Crystal & Case & Theory & Remark & Result \\
\hline
CF$_3$CO adsorbed on the Ir(111) surface precovered with 2.9 × 10^14 I atoms/cm² & 1.03 nm² cell & rev-vdW-DF2 & this method missed its lab check on clean surfaces & E$_{form}$ using H$_2$O, CH$_4$, HF and H$_2$ gases as references 3.56 eV; change in adsorbate binding energy from the clean surface (positive = weakened, negative = strengthened) -0.07 eV \\
O interstitial near the amorphous HfO$_2$/amorphous InGa$_3$Zn$_2$O$_8$ interface & 2.5 Å into the amorphous HfO2 from interface 1, bonded to 2 Hf + 1 O at charge +2, bonded to 3 Hf + 1 Zn at charge -2, Fermi level at the VBM of amorphous InGa3Zn2O8, against O2 molecules & HSE06 & one site in one model; includes a wider rearrangement of the stack; the defect moves or rebonds away from this site; not checked against measurements & ΔH$_f$ (q = -2) 5.82 eV \\
atomic H on N(CH$_3$)$_2$-precovered (2.9 nm⁻²) Al/Ir-terminated IrAl(110) & 1.02 nm² cell & RPBE//rev-vdW-DF2 & the same calculation in rev-vdW-DF2 missed its lab check on clean surfaces & E$_{form}$ (ref. H$_2$(g)) -0.62 eV; change in adsorbate binding energy from the clean surface (positive = weakened, negative = strengthened) -0.10 eV \\
Al(CH$_2$CHCH$_2$)(C$_2$H$_5$)(ads) on NiAl(100) with Al termination & - & optB88-vdW//rev-vdW-DF2 & the same calculation in rev-vdW-DF2 missed its lab check; some starts fell apart, so it may be short-lived & ΔE$_f$ (vs. Al(s), CH$_4$(g), H$_2$(g)) 2.04 eV \\
CH3CH(CH3)NCC adsorbed on the Co/Si-terminated CoSi2(110) surface & - & optB88-vdW//rev-vdW-DF2 & the same calculation in rev-vdW-DF2 missed its lab check & energy of formation from CH$_4$(g), NH$_3$(g) and H$_2$(g) 5.05 eV \\
single arsenic vacancy near the interface of fully strained Al$_{0.25}$Ga$_{0.75}$As on (001)-oriented GaAs & 9.2 Å into the GaAs from interface 1, at a site bonded to 4 Ga, Fermi level at the VBM of GaAs, against grey As & HSE06 & one site in one model; the defect moves or rebonds away from this site; not converged with the cell's size; not checked against measurements & ΔH$_f$ (q = -2) 5.54 eV; ΔH$_f$ (q = -3) 6.26 eV \\
near-interfacial C_i defect in the SiO$_2$-on-4H-SiC(1$\bar{1}$00) structure & 0.6 Å into the amorphous SiO2 from interface 2, bonded to 1 O + 1 Si at charge +2, bonded to 3 Si at charge -2, Fermi level at the VBM of 4H-SiC, against graphite & HSE06 & one site in one model; not checked against measurements & ΔH$_f$ (q = +2) 3.93 eV; ΔH$_f$ (q = +1) 3.63 eV; ΔH$_f$ (q = 0) 4.35 eV \\
NH$_2$NH adsorbed on the Mo(321) surface precovered with 6.3 × 10^14 Br atoms/cm² & 1.11 nm² cell & RPBE//rev-vdW-DF2 & the same calculation in rev-vdW-DF2 missed its lab check on clean surfaces & ΔE$_f$ [NH$_3$(g)/H$_2$(g) reference] 1.31 eV; change in adsorbate binding energy from the clean surface (positive = weakened, negative = strengthened) 0.78 eV \\
C2H5 adsorbed on Rh(111) precovered with 6.0 Cl per nm² & 1.01 nm² cell & RPBE//rev-vdW-DF2 & the same calculation in rev-vdW-DF2 missed its lab check on clean surfaces & ΔE$_f$ [CH$_4$(g)/H$_2$(g) reference] 2.08 eV; change in adsorbate binding energy from the clean surface (positive = weakened, negative = strengthened) 0.34 eV \\
adsorbed CCCC(CF$_2$)O on θ-CuAl$_2$(101) with mixed Al/Cu termination & - & rev-vdW-DF2 & this method missed its lab check; the surface itself rearranges & E$_{form}$ using CH$_4$, H$_2$O, HF and H$_2$ gases as references 9.29 eV \\
Cl_O in amorphous In-Ga-Zn-O (In:Ga:Zn = 2:3:1) & at an O site originally bonded to Ga at 1.88 Å, Ga at 2.02 Å, Zn at 2.12 Å, In at 2.22 Å, Fermi level at the conduction band minimum, against ½Cl2 and ½O2 & HSE06 & a learned potential made the glass; not checked against measurements; one site in one model; includes a lasting rearrangement of the glass & charged-state formation energy (q = +1) 2.24 eV \\
Ni(CH2CHCH2)(CH2CHCH) adsorbed on Ni/Si-terminated NiSi(010) (axes b < a < c) & - & rev-vdW-DF2 & this method missed its lab check & ΔE$_f$ (vs. Ni(s), CH$_4$(g), H$_2$(g)) 4.31 eV \\
NH$_2$NH on Ru(10$\bar{1}$5) precovered with 1.8 ethylbenzene molecules per nm² & 1.69 nm² cell, PhEt: ethylbenzene & RPBE//rev-vdW-DF2 & the same calculation in rev-vdW-DF2 missed its lab check on clean surfaces & ΔE$_f$ [NH$_3$(g)/H$_2$(g) reference] 1.33 eV \\
H_i near the interfaces of the ZrO$_2$/SiO$_2$/Si(001) stack & 1.4 Å into the amorphous ZrO2 from interface 3, the second interface of SiO2 with ZrO2, bonded to 1 O at charge +1, bonded to 2 Zr at charge -1, Fermi level at the VBM of Si, against H2 molecules & HISS & one site in one model; not converged with the cell's size; not checked against measurements & ΔH$_f$ (q = -1) 0.74 eV \\
single indium vacancy near the interface of fully strained In$_{0.5}$Ga$_{0.5}$As on (001)-oriented InP & 8.1 Å into the In0.5Ga0.5As from interface 1, at a site bonded to 4 As, Fermi level at the VBM of In0.5Ga0.5As, against tetragonal In & r2SCAN & one site in one model; the defect moves or rebonds away from this site; not checked against measurements & ΔH$_f$ (q = +3) 3.46 eV; ΔH$_f$ (q = +2) 3.47 eV; ΔH$_f$ (q = 0) 3.59 eV \\
SiHI2 adsorbed on Si-terminated IrSi(011) (axes b < a < c) precovered with 2.5 CH2CHCH2 per nm² & 1.57 nm² cell & r²SCAN+rVV10//rev-vdW-DF2 & the same calculation in rev-vdW-DF2 missed its lab check on clean surfaces; the layer rearranges into a higher form than its reference, and a lower one may exist & energy of formation from HI(g), SiH$_4$(g) and H$_2$(g) -3.09 eV \\
CCHCHCO on the (111) surface of platinum & - & RPBE//rev-vdW-DF2 & the same calculation in rev-vdW-DF2 missed its lab check & energy of formation from CH$_4$(g), H$_2$O(g) and H$_2$(g) 6.07 eV \\
Si-site vacancy close to the SiO$_2$/Si$_{0.25}$Ge$_{0.75}$(001) interface with relaxed Si$_{0.25}$Ge$_{0.75}$ & 8.0 Å into the Si0.25Ge0.75 from interface 1, at a site bonded to 3 Ge + 1 Si, Fermi level at the VBM of Si0.25Ge0.75, against Si & HISS & one site in one model; includes a wider rearrangement of the stack; not converged with the cell's size; not checked against measurements & ΔH$_f$ (q = 0) 3.87 eV; ΔH$_f$ (q = -1) 4.25 eV; ΔH$_f$ (q = -2) 4.91 eV; ΔH$_f$ (q = -3) 5.95 eV \\
interstitial Si near the interface of SiO2 on Si(001) (model 3) & 5.4 Å into the Si from interface 1, bonded to 4 Si at charge +2, bonded to 4 Si at charge -1, Fermi level at the VBM of Si, against Si & r2SCAN & one site in one model; the defect moves or rebonds away from this site; not checked against measurements & ΔH$_f$ (q = 0) 3.99 eV; ΔH$_f$ (q = -1) 4.94 eV \\
SiH2Cl adsorbed on Ni-terminated δ-Ni2Si(100) (axes b < a < c) precovered with 5.7 Cl per nm² & 1.05 nm² cell & rev-vdW-DF2 & this method missed its lab check on clean surfaces & energy of formation from SiH$_4$(g), HCl(g) and H$_2$(g) -2.12 eV; change in adsorbate binding energy from the clean surface (positive = weakened, negative = strengthened) 0.58 eV \\
In on Si's site near the interface of amorphous SiO2 on amorphous InGaZnO4 (model 2) & 1.6 Å into the amorphous SiO2 from interface 1, at a site bonded to 4 O, Fermi level at the VBM of amorphous InGaZnO4, against tetragonal In and Si & HSE06 & one site in one model; a hybrid's energy for a metal is a doubtful reference; not checked against measurements & ΔH$_f$ (q = -1) 8.04 eV \\
Cl interstitial in amorphous Ga-Zn-O (Ga:Zn = 1:1) & at a site where it rests at charge -1 as a chloride ion, with Cl bonded to Zn at 2.27 Å, Zn at 2.59 Å, Zn at 2.73 Å, Fermi level at the conduction band minimum, against ½Cl2 & HISS & a learned potential made the glass; not checked against measurements; one site in one model; includes a lasting rearrangement of the glass & charged-state formation energy (q = -1) -2.82 eV \\
interstitial O near the interface of HfO2/SiO2 on Si(110) & 3.5 Å into the amorphous HfO2 from interface 3, the second interface of SiO2 with HfO2, bonded to 1 Hf + 1 Si at charge 0, bonded to 2 Hf + 1 Si at charge -2, Fermi level at the VBM of Si, against O2 molecules & HISS & one site in one model; its depth differs with its charge; not checked against measurements & ΔH$_f$ (q = -2) 0.87 eV \\
an O vacancy near the interface of amorphous Al2O3 on ZnO(11-20) & 0.5 Å into the ZnO from interface 1, at a site bonded to 1 Al + 3 Zn, Fermi level at the VBM of ZnO, against O2 molecules & HSE06 & one site in one model; not checked against measurements & ΔH$_f$ (q = +2) 0.41 eV; ΔH$_f$ (q = +1) 2.73 eV; ΔH$_f$ (q = 0) 4.66 eV \\
V_O defect in amorphous In-Ta oxide, In/Ta = 5/1 & mean over 3 sites with 2 In + 1 Ta around the O site, Fermi level at the conduction band minimum, against ½O2 & HSE06 & a learned potential made the glass; not checked against measurements; single trapped electrons weren't searched, and may be lower in hybrids & charged-state formation energy (q = +2) 2.57 eV \\
CH$_3$N(CH$_2$)CH$_2$CH$_2$N(CH$_3$)CH$_3$ adsorbed on (110)-oriented, Al/Co-terminated CoAl after prior adsorption of 2.2 I atoms per nm² & 0.91 nm² cell & r²SCAN+rVV10//rev-vdW-DF2 & the same calculation in rev-vdW-DF2 missed its lab check on clean surfaces; the slab's lower magnetic state isn't used & energy of formation from CH$_4$(g), NH$_3$(g) and H$_2$(g) 5.13 eV; change in adsorbate binding energy from the clean surface (positive = weakened, negative = strengthened) -0.09 eV \\
In-for-As substitution near the interface of HfO$_2$ with In-terminated InAs(001) & 8.2 Å into the InAs from interface 1, the upper cation-terminated (001) face of InAs against HfO2, at a site bonded to 4 In, Fermi level at the VBM of InAs, against tetragonal In and grey As & r2SCAN & one site in one model; includes a wider rearrangement of the stack; not checked against measurements & ΔH$_f$ (q = +3) 2.95 eV \\